Computed values

The reaction O-H* + MoCl5 → O-MoCl4* + HCl at a full inhibitor layer of trichloro(propyl)silane (bound by Si(nPr)Cl3 + H* → SiC3H7Cl2* + HCl; 2.7 per nm²), less one molecule per cell, on amorphous Al2O3 with 7.2 OH per nm² (1.11 nm² cell) was studied in r2SCAN+rVV10 (remark: one patch of a glass that a learned potential made; the slab has a lower form), where its atoms-in-molecules (AIM) charge of the reacting O atom at the transition state equals -1.26 e, its atoms-in-molecules (AIM) charge of the reacting H atom at the transition state equals 0.50 e, its atoms-in-molecules (AIM) charge of the reacting Mo atom at the transition state equals 2.21 e and its atoms-in-molecules (AIM) charge of the reacting Cl atom at the transition state equals -0.52 e.

the metathesis reaction NbCl5 + SiH(CH3)3 → NbHCl4 + SiCl(CH3)3 in the gas phase was studied in ωB97M-V//ωB97X-D3(BJ) (remark: not checked against measurements), where its 298 K reaction enthalpy equals -22.3 kJ/mol, its reaction Gibbs energy Δ_rG at 100 °C and 1 bar equals -27.4 kJ/mol, its reaction Gibbs energy Δ_rG at 200 °C and 1 bar equals -29.0 kJ/mol, its reaction Gibbs energy Δ_rG at 300 °C and 1 bar equals -30.7 kJ/mol and its reaction Gibbs energy Δ_rG at 400 °C and 1 bar equals -32.5 kJ/mol.

initially clean Ge(100)-p(2×2) with buckled dimers after adsorption of 3.1 HCl molecules per nm² (1.28 nm² surface cell) was studied in r2SCAN+rVV10 (remark: this method missed its lab check on level shifts), where its surface-modification-induced change in vacuum level relative to the electrostatic potential at the slab center equals 0.84 eV.

The etch step (*Si)2(*SiH)SiH + HCl(g) → (*Si)(*SiH)SiHCl + *SiH (HCl breaking the Si-Si back bond; doped with As; As in place of a subsurface Si, two bonds from the site) on dimerized Si(100)-(2×1) with one terminal Si-H bond per dimer atom (1.18 nm² surface cell) was studied in HSE06-D3(BJ)//r2SCAN+rVV10 (remark: a state is metallic, and so sensitive to the k-mesh; its electronic state is in doubt; its k-points omit Γ, so the gap may be too wide), where its calculated electronic band gap of the thin slab prior to the step, with surface states included equals 0.00 eV.

Within ωB97M-V/SMD//B3LYP-D4, the aqueous cleavage of the Si-Si bond of SiH2(OH)-SiH3 (a cluster model of silicon) by HF (3 further explicit waters, etchant at 1 mol/L, associative path) (remark: this method missed its lab check) is found to have a ΔG‡ at 25 °C (maximum rise in G from the reactants or any prior minimum) of 82.5 kJ/mol, a log10 of the reaction rate per bond in 1/s from the Eyring equation at 25 °C with 1 M etchant of -1.7 and a log10 of the dilute-limit bimolecular TST rate constant per bond in M⁻¹ s⁻¹ at 25 °C of -1.7.

An O atom (in C5H7O2; bonded to C, and to 3 Mo of the surface; one of 2 alike) of reacted acetylacetone (enol) (split into C5H7O2 (on Mo) and H (on Mo)) on Mo(110)-(2×1)-O (θ = 1/2, 3-fold hollow sites) (at a coverage of 0.89/nm²) was studied in PBEsol ΔSCF on r2SCAN+rVV10 geometries (remark: not checked against measurements; other products may be lower), where its core-level O 1s binding-energy shift (relative to O bonded to C in gaseous Hacac, after adding the adsorbate-free surface's work function) equals 0.29 eV.

Within ωB97X-D3(BJ), the gas-phase oxidative addition CuCp + H2 → CuH2Cp (remark: a species has a lower, rearranged form; a species is a high-lying triplet, not what would really form) is found to have a H···H separation in the product (cleaved bond) of 2.43 angstrom, a bond order (Mayer) of the cleaved hydrogen–hydrogen bond in the reaction product of 0.00, an interatomic distance R(Cu-H) of the newly created bond in the product of 1.56 angstrom, a Mayer bond order of the product's new copper–hydrogen bond of 0.75 and a Cu Hirshfeld charge (product) of 0.35 e.

the reaction HI* + O* → OH* + I* on δ-Ni2Si(100) was studied in non-spin-polarized r2SCAN+rVV10//rev-vdW-DF2 (remark: the same calculation in rev-vdW-DF2 missed its lab check; these minima needn't be the lowest), where its activation barrier of the forward step, referenced to the local minimum just before the saddle point equals 0.065 eV and its transition-state energy relative to the local minimum just after it on the reaction path equals 1.028 eV.

A surface Hf atom (bonded to 6 O, and to N of the adsorbate; 1.7 Å below the adsorbate-free surface's top heavy atom; one of 2 alike) beside intact adsorbed Hf(NMe2)4 on surface-hydroxylated m-HfO2(-111) (2.3 OH_t and 2.3 OH_br per nm²) (at a coverage of 0.76/nm²) was studied in PBEsol ΔSCF on r2SCAN+rVV10 geometries (remark: its lab check passed, but had no case like this; its calibration, in a metal, may not carry over; at best metastable, as a reacted form is lower; less sure for a transition metal in a compound), where its E_B(Hf 4f7/2) (adsorbate-free surface E_vac = 0, calibrated to one experimental line) equals 20.92 eV.

Within ωB97M-V//ωB97X-D3(BJ), the electron-induced dipolar dissociation of gaseous InCl2(NH2) into Cl⁻ and InCl(NH2)⁺ (remark: not checked against measurements) is found to have a thermochemical threshold at 0 K of 7.70 eV.

Within DFT-r2SCAN, an O atom (bonded to 1 In, 1 Ga and 1 Zn; to 2 In, 1 Ga and 1 Zn without the defect; 3.18 Å from the defect) at an O vacancy holding one H (charge -1; as H on metal; the missing O was bonded to 2 In, 1 Ga and 1 Zn; nearest metals In at 2.0 Å, Zn at 2.0 Å, Ga at 2.5 Å, In at 2.6 Å and Zn at 3.1 Å) in amorphous In-Ga-Zn-O (In:Ga:Zn = 1:3:6) (remark: such values missed their lab check; a learned potential made the glass; the structure isn't a minimum in HSE06; metals trap two of the electrons, and in HSE06 such forms are almost never as stable as charge +1; includes a lasting rearrangement of the glass; the sign means little, as η is near 1) is found to have a ¹⁷O quadrupole coupling C_Q (eQV_zz/h) of -3.77 MHz and a quadrupolar asymmetry of 0.93.

Within DFT-HSE06, interstitial hydrogen near the interface between SiO2 and Si(110) (d = 2.2 Å into Si from interface 1, 2-fold Si coordination for q = +1, 1-fold for q = -1) (remark: one site in one model; this method missed its lab check) is found to have an effective correlation energy U for defect charge q = 0 of -0.63 eV.

A substitutional N impurity at the O site in alpha-quartz SiO2 (charge 0, spin 1/2, about C1 symmetry, nucleus: O with 2 Si at 1.61 to 1.62 Å, 2.74 Å from the atom with the most spin) was studied in DFT-HSE06, where its isotropic ¹⁷O hyperfine constant A_iso equals -0.15 MHz, its axial component of the ¹⁷O hyperfine tensor, (A∥ − A_iso)/2 equals -1.79 MHz, its C_Q(¹⁷O) equals -5.26 MHz, its η_EFG equals 0.13, its atomic spin population (Voronoi partitioning) equals 0.008 electrons and its p contribution to the site's PAW-sphere spin magnetisation equals 0.007 electrons.

the gas-phase reaction RuCpI(CO)2 → RuI(CO)2 + Cp was studied in ωB97M-V//PBE0-D3(BJ) (remark: not checked against measurements), where its bond-breaking enthalpy at 298 K equals 373.3 kJ/mol, its free energy change ΔG for the reaction at 298 K, 1 bar equals 307 kJ/mol, its free energy change ΔG for the reaction at 500 K, 1 bar equals 262 kJ/mol and its free energy change ΔG for the reaction at 700 K, 1 bar equals 218 kJ/mol.

a C vacancy near the interface of SiO2 on the polar faces of 4H-SiC (1.3 Å into the 4H-SiC from interface 1, the Si face, (0001), of 4H-SiC against SiO2, at a site bonded to 4 Si, Fermi level at the VBM of 4H-SiC, against graphite) was studied in HISS (remark: one site in one model; includes a wider rearrangement of the stack; not checked against measurements), where its defect formation energy in charge state 0 equals 4.93 eV.

Within DFT-PBEsol, SrTiO3 perovskite containing 1 titanium vacancy and 2 oxygen vacancies per 8 formula units (lowest-energy configuration found, zero stress, space group P1, pseudocubic axes with a ≤ b ≤ c) (remark: not checked against measurements; the cell is polar, so this may be a frozen ferroelectric's response; omits the quantum motion that keeps real SrTiO3 non-polar; includes local shifts around the defects) is found to have an ionic polarization P_ion (nominal charges) of 13.4 μC/cm2.

gaseous Os(OH)3⁻ (singlet, anion of: trihydroxoosmium) was studied in ωB97M-V//ωB97X-D3(BJ) (remark: a ground state's spin is unsure), where its E(triplet) − E(singlet) equals 0.10 eV and its electronic energy of the quintet relative to the singlet equals 0.31 eV.

Within optB88-vdW//rev-vdW-DF2, adsorbed layer of Br atoms on Al-terminated Al3Ta(110) (surface cell area 1.4 nm²) (remark: not checked against measurements; lies above a mixture of thinner and denser layers in rev-vdW-DF2) is found to have a mean reaction energy per adsorbate for forming the adlayer from Br2(g), at 5.7 nm⁻² of -1.95 eV.

the aqueous cleavage of the Si-O bond of Si(OH)3-OH by NH2OH (by its O) (3 further explicit waters, etchant at 1 mol/L, associative path) was studied in PBE0-D3(BJ)/SMD//B3LYP-D4 (remark: this method missed its lab check; in ωB97M-V/SMD it lies below a neighboring minimum, so is no barrier from that side), where its relative Gibbs energy of TS3 (Si-O scission, 25 °C, separated reactants = 0) equals 73.4 kJ/mol.

an isolated neutral Cr–Br atom pair (lowest electronic state obtained, classical binary collision, repulsive part of the potential only, energy in the centre-of-mass frame) was studied in scalar-relativistic ωB97M-V (remark: not checked against measurements), where its transport cross-section σ_tr at E = 100 eV equals 3.93 Å², its transport cross-section σ_tr at E = 300 eV equals 2.40 Å², its transport cross-section σ_tr at E = 1000 eV equals 1.24 Å² and its transport cross-section σ_tr at E = 3000 eV equals 0.613 Å².

a 5-layer stack of WS2 in AbA BcB CaC AcA BaB stacking (stacking sequence read from the bottom up, capital letters denote anions) was studied in rev-vdW-DF2 with spin-orbit coupling (remark: not checked against measurements), where its E_CBM at wave vector 0.53 × ΓK w.r.t. the vacuum above the top surface equals -4.361 eV, its share of the CBM partial charge density in layer 1 from the bottom equals 34 %, its share of the CBM partial charge density in layer 2 from the bottom equals 40 %, its share of the CBM partial charge density in layer 3 from the bottom equals 21 %, its share of the CBM partial charge density in layer 4 from the bottom equals 4 % and its share of the CBM partial charge density in layer 5 from the bottom equals 1 %.

Within transition-state theory on optB88-vdW//r2SCAN+rVV10, the reaction C6H13S* → C6H13* + S* at a full inhibitor layer of hexanethiol (bound by HexSH → C6H13S* + ½ H2; 6.1 per nm²) on clean Cu(111) surface (1.48 nm² supercell) (remark: r2SCAN+rVV10 missed its lab check on layers' densities and losses; the product can fall back, so it assumes a further step that takes 1 s; the products may lie far above their lowest places) is found to have a base-10 logarithm of the per-site net rate in s⁻¹ at 150 °C, assuming no competing reactions of -15.0, a base-10 logarithm of the per-site net rate in s⁻¹ at 250 °C, assuming no competing reactions of -12.2, a base-10 logarithm of the per-site net rate in s⁻¹ at 350 °C, assuming no competing reactions of -10.2 and a base-10 logarithm of the per-site net rate in s⁻¹ at 450 °C, assuming no competing reactions of -8.8.

Within RPBE//r2SCAN+rVV10, the ligand transfer F* + Hhfac → hfac* + HF, which hands hfac to a top Al atom (originally bonded to 5 F) on amorphous AlF3 (1.39 nm² cell) (remark: r2SCAN+rVV10 missed its lab check on barriers; a higher saddle may lie on the way; a lower path may exist; one site of one small amorphous model; the barrier may be largely the molecule's release from another site) is found to have a forward activation barrier starting from the adsorbed reactant of 1.64 eV, an energy of the transition state relative to the isolated reactants of 1.27 eV and a reverse activation barrier relative to the adsorbed products of 0.15 eV.

Y-Ta co-doped Pbcn HfO2 (12.5 cat.% Y, 12.5 cat.% Ta) (relaxed lattice parameters and positions (zero stress), one Hf24Y4Ta4O64 SQS, no configurational averaging) was studied in DFT-PBEsol (remark: not checked against measurements), where its pseudocubic lattice parameter, shortest axis equals 4.932 angstrom, its middle pseudocubic lattice parameter equals 5.216 angstrom and its pseudocubic long-axis length equals 5.718 angstrom.

A substitutional Se impurity at the O site in monoclinic InGaZnO4 in P2/m (cation-ordered model, O sublattice site surrounded by 2 Ga + 2 Zn at 2.03 Å on average, spin moment 1 μB at charge +3 and 0 μB at charge +2, higher-energy local minimum at charge +3) was studied in HISS (remark: one charge is never the lowest (negative U); the carrier changes its orbital on the way; such barriers missed their lab check, and real ones can be far lower), where its classical barrier to electron trapping by the defect in charge state +3, from configuration-coordinate curves equals 0.86 eV, its Marcus activation energy for electron capture by the defect in charge state +3 equals 1.28 eV, its classical hole-capture energy barrier from the crossing of the configuration-coordinate curves, initial charge +2 equals 0.17 eV and its nonradiative hole capture barrier in the Marcus approximation, charge state +2 before capture equals 0.17 eV.

Within PBE0-D3(BJ)//ωB97X-D3(BJ), the gas-phase dissociative electron attachment e⁻ + RuCpCl(CO)2 → RuCl(CO)2 + Cp⁻ (remark: not checked against measurements) is found to have a thermochemical threshold at 0 K of 1.59 eV.

substitutional Sn at a lattice site 3.9 Å below the stepped Ru(10-15) surface was studied in BEEF-vdW on rescaled rev-vdW-DF2 geometries (remark: the same calculation in rev-vdW-DF2 missed its lab check on pure metals), where its E_f(Sn_Ru) with μ_Sn from solid α-Sn and μ_Ru from solid Ru equals 0.59 eV.

gaseous Mo(CO)5(PF3) (name: pentacarbonyl(trifluorophosphine)molybdenum) was studied in ωB97M-V//ωB97X-D3(BJ), where its C 2p character of the excess-electron orbital in the relaxed anion equals 27 %, its P 3p character of the excess-electron orbital in the relaxed anion equals 23 %, its O 2p character of the excess-electron orbital in the relaxed anion equals 14 %, its Mo 4d character of the excess-electron orbital in the relaxed anion equals 12 %, its F 2p character of the excess-electron orbital in the relaxed anion equals 7 % and its P 3s character of the excess-electron orbital in the relaxed anion equals 5 %.

the reaction TaF5(g) + 13/4 SiH4(g) → TaSi2(s) + 5/4 SiF4(g) + 13/2 H2(g) was studied in rev-vdW-DF2 (remark: this method missed its lab check, putting depositions too far uphill), where its ΔE_el for the reaction equals -2.91 eV, its thermodynamic driving force as ΔG of reaction at 200 °C, each gas at 1 bar equals -4.56 eV, its thermodynamic driving force as ΔG of reaction at 300 °C, each gas at 1 bar equals -4.87 eV and its thermodynamic driving force as ΔG of reaction at 400 °C, each gas at 1 bar equals -5.20 eV.

Within scalar-relativistic CCSD(T), an isolated neutral Zn–I atom pair (lowest electronic state obtained, classical binary collision, repulsive part of the potential only, energy in the centre-of-mass frame) (remark: not checked against measurements) is found to have a transport cross-section σ_tr at E = 100 eV of 4.50 Å² and a transport cross-section σ_tr at E = 300 eV of 2.88 Å².

Within DFT-HSE06, tetragonal (P42/nmc) Hf0.5Zr0.5O2 with La on 12.5% of the cation sites, Ge on 6.25% of the cation sites and compensating vacancies on 3.12% of the O sites (stress-free, one quasi-random Hf13Zr13La4Ge2O62 cell) (remark: not checked against measurements; the tetragonal cell is distorted, and is tetragonal only on average) is found to have a calculated electronic band gap (counting any defect levels) of 5.38 eV.

Within RPBE//r2SCAN+rVV10, the removal of one surface atom as InBr3(g) on initially clean InP(110) with 8.2 adsorbed HBr molecules per nm² (1.47 nm² surface cell) (remark: not checked against measurements; a rebuilt layer, which a real surface needn't reach; an upper bound) is found to have an energy required for removal at the least strongly held site found, any ligands being taken from the surface of 1.34 eV.